Crystal & Case & Functional & Remark & Standard ΔG at 25 °C [kJ mol⁻¹] \\
\hline
the aqueous conversion of [Pb(H3SiO4)2(H2O)2] (distorted seesaw, singlet, ligand bound by 2 O, protonated at O ×6) to [Pb(H3SiO4)2(H2O)] (trigonal pyramidal, singlet, ligand bound by 2 O, protonated at O ×6) & balanced by liquid water; ligand, in any protonation state: silicate & r²SCAN-D4/SMD//B3LYP-D4 with no outer waters & not checked against measurements & -8.7 \\
the aqueous conversion of [CeO(C2H5NO2)(H2O)5]²⁺ (pentagonal bipyramidal, singlet, ligand bound by 1 carboxyl O, protonated at amine N) to [CeO(C2H5NO2)(H2O)4]²⁺ (pentagonal bipyramidal, singlet, ligand bound by 2 carboxyl O, protonated at amine N) & balanced by liquid water; ligand, in any protonation state: glycinate & ωB97M-V/SMD//B3LYP-D4 with 12 explicit outer waters and a learned potential's vibrations & not checked against measurements; unsure by about 10 kJ/mol; a species may have a lower form & 10.0 \\